Q: What does DFT (r2SCAN) give for N on O's site next to Ti on In's site in bixbyite In2O3 (Ia-3) (charge 0, on the In site with 6 O at 2.13 to 2.23 Å, atom: In with 5 O at 2.14 to 2.24 Å and 1 N at 2.24 Å, 2.2 Å from the defect)?
A: The Bader charge of In (ground state) is 1.89 e and the change in the Bader charge of In (from the perfect crystal) is -0.04 e.

Q: What does DFT (r2SCAN) give for In_{Si} in Ti3SiC2 (P63/mmc)?
A: The Bader charge of In is -0.62 e, the magnetic moment of In is 0 μB, the relaxation volume is 8.3 Å³, the shortest In-Ti distance is 2.77 Å and the shortest In-Si distance is 3.07 Å.

Q: What does DFT (r2SCAN) give for In_{Re} in Re (P63/mmc)?
A: The Bader charge of In is 0.33 e, the magnetic moment of In is 0 μB, the relaxation volume is 4.1 Å³ and the shortest In-Re distance is 2.80 Å.

Task: estimate the DFT (r2SCAN) result for an added In atom in WC (P-6m2) (having taken the site of one C, which it pushed off).
Answer: Bader charge of In 0.10 e, magnetic moment of In 0 μB, relaxation volume 22.0 Å³, shortest In-C distance 2.07 Å and shortest In-W distance 2.34 Å

Task: estimate the DFT (r2SCAN) result for Cd on In's site next to a vacancy of P in zinc-blende InP (F-43m) (charge 0, atom: In with 3 P at 2.61 to 2.67 Å and 1 In at 3.19 Å, 2.1 Å from the defect) (remark: the vacancy's electrons may be shared out unevenly).
Answer: Bader charge of In (ground state) 0.56 e and change in the Bader charge of In (from the perfect crystal) -0.26 e

Task: estimate the DFT (r2SCAN) result for an extra In atom in amorphous TiO2 (charge +3, mean over cells) (remark: a learned potential made the glass).
Answer: Bader charge of In (at the start of migration) 2.01 e, net spin moment (at the start of migration) 0.0 μB, distance from In to its nearest atom (at the start of migration) 2.04 Å and strain energy of the glass (at the start of migration) 3.01 eV

Task: estimate the DFT (r2SCAN) result for vacancy-mediated In diffusion in TaN (P-6m2) (on N's site, paired with a vacancy of N) (remark: a structure wasn't relaxed in its final electronic state).
Answer: Bader charge of In (in the lowest state) -0.76 e, magnetic moment of In (in the lowest state) 0 μB, relaxation volume (in the lowest state) 20.4 Å³, shortest In-Ta distance (in the lowest state) 2.41 Å and shortest In-N distance (in the lowest state) 2.94 Å

Q: What does DFT (r2SCAN) give for Al on Ga's site next to In on Ga's site in wurtzite GaN (P63mc) (charge 0, atom: In with 4 N at 2.11 Å, part of the defect)?
A: The Bader charge of In (ground state) is 1.54 e.

Q: What does DFT (r2SCAN) give for In on Os's site in Os (P63/mmc)?
A: The Bader charge of In is 0.78 e, the magnetic moment of In is 0 μB, the relaxation volume is 5.1 Å³ and the shortest In-Os distance is 2.75 Å.